ωB97X-D3(BJ) gives gaseous NbF5(thf) (name: pentafluoro(tetrahydrofuran)niobium) a largest ∠F–Nb–O of 180 degrees.